a-LaScAlHfO<sub>x</sub>N<sub>y</sub> (La:Sc:Al:Hf = 42:29:16:13, O:N = 88:12) by r2SCAN with HSE06's shift (remark: a learned potential made the glass) -> theoretical optical band gap E<sub>g</sub> from the Tauc plot 3.959 eV, n(633 nm) 2.092
a-Si<sub>0.18</sub>Te<sub>0.08</sub>Se<sub>0.74</sub> by r2SCAN with HSE06's shift (remark: a learned potential made the glass; this method failed a lab check: Tauc gap, between like materials) -> theoretical optical band gap E<sub>g</sub> from the Tauc plot 1.387 eV
a-Al<sub>0.58</sub>Hf<sub>0.3</sub>La<sub>0.12</sub>O<sub>1.65</sub> by r2SCAN with HSE06's shift (remark: a learned potential made the glass) -> theoretical optical band gap E<sub>g</sub> from the Tauc plot 5.826 eV, n(633 nm) 1.876
amorphous Zr51Ti39Hf10 oxide by r2SCAN with HSE06's shift (remark: a learned potential made the glass) -> theoretical optical band gap E<sub>g</sub> from the Tauc plot 4.367 eV, n(633 nm) 2.255
a-Sn<sub>0.68</sub>Ga<sub>0.32</sub>O<sub>1.84</sub> by r2SCAN with HSE06's shift (remark: a learned potential made the glass) -> theoretical optical band gap E<sub>g</sub> from the Tauc plot 2.461 eV, n(633 nm) 2.020
amorphous Ti34La8Te58 oxide by r2SCAN with HSE06's shift (remark: a learned potential made the glass) -> theoretical optical band gap E<sub>g</sub> from the Tauc plot 3.616 eV, n(633 nm) 2.208
a-LaZrO<sub>x</sub>N<sub>y</sub> (La:Zr = 57:43, O:N = 60:40) by r2SCAN with HSE06's shift (remark: a learned potential made the glass) -> theoretical optical band gap E<sub>g</sub> from the Tauc plot 3.075 eV, n(633 nm) 2.400
amorphous Hf67Ti18Al15 oxide by r2SCAN with HSE06's shift (remark: a learned potential made the glass) -> theoretical optical band gap E<sub>g</sub> from the Tauc plot 4.328 eV, n(633 nm) 2.117